Calculated properties

[r²SCAN+rVV10 shifted to the HSE06 gap] C8H16F4O2Te (#2): photon energy at which the direct absorption coefficient reaches 1 μm⁻¹ = 5.92 eV, calculated absorption onset relative to the band gap = 0.10 eV, photon energy at which the direct absorption coefficient reaches 10 μm⁻¹ = 5.97 eV, direct absorption coefficient at 589 nm = 0.00 per μm, ideal solar cell efficiency η (thickness L = 0.5 μm, direct absorption) = 0.0 %
[DFT-r2SCAN] Nb3WRe (#63): atomic volume = 16.8 A^3/atom
[DFT-r2SCAN] Y4Ir2Cu (#166), Mössbauer signal from 193Ir nuclei: Ir Mössbauer isomer shift with respect to iridium metal = 2.36 mm/s
[DFT-r2SCAN] Mg6PdAu3 (#11): Drude plasma frequency = 6.16 eV, rms band velocity at the Fermi level = 9.36 ×10⁵ m/s, figure of merit ρ0λ = 12.7 ×10⁻¹⁶ Ω m², lowest Drude plasma frequency = 5.69 eV, largest principal plasma frequency = 6.78 eV, resistivity–mean free path product along the best axis = 10.8 ×10⁻¹⁶ Ω m²
[DFT-r2SCAN] GdGa (#63): interband imaginary permittivity ε″ at 3 eV = 10, interband imaginary permittivity ε″ at 5 eV = 10
[DFT-r2SCAN] La5IrIn (#123): electronic density of states at the Fermi level N(EF) = 1.10 per eV per atom
[DFT-r2SCAN] TaGeAs (#129): electron occupation of the 5d subshell per tantalum atom = 4.1, occupied Ta 5d band center relative to the Fermi level = -3.27 eV, electron occupation of the 4s subshell per germanium atom = 1.3, occupied Ge 4s band center relative to the Fermi level = -9.83 eV, electron occupation of the 4p subshell per germanium atom = 2.8, electron occupation of the 4s subshell per arsenic atom = 1.6
[DFT-r2SCAN] NiPd3Sb8 (#148): Ni 3d contribution to N(EF) in states per eV per Ni atom = 0.25, Pd 4d contribution to N(EF) in states per eV per Pd atom = 0.11, Sb 5s contribution to N(EF) in states per eV per Sb atom = 0.033, Sb 5p contribution to N(EF) in states per eV per Sb atom = 0.31
[DFT-r2SCAN] HgCdGeO4 (#63): effective hole mass along the crystallographic c axis = 1.3 m_0, mh* along a = 1.7 m_0, mh* (∥ b) = 8.9 m_0
[DFT-HSE06] KNpF4 (#65): calculated min. direct gap = 3.52 eV
[DFT-r2SCAN] Pd3Pt4Al (#139): calculated band gap = 0.00 eV
[DFT-r2SCAN] BaInF5 (#26): atomic volume = 14.5 A^3/atom